DFT results

According to HSE06, NiSc2As (space group Amm2) (remark: doubtful: it includes the strain energy of another functional's geometry) has a formation energy of -1.05 eV/atom.
According to r²SCAN, a neutral Mo-on-Se antisite (site 2 of 5) in a sheet of NbMo4SSe9 (30-atom cell, from the pure elements) has a formation energy of 3.96 eV.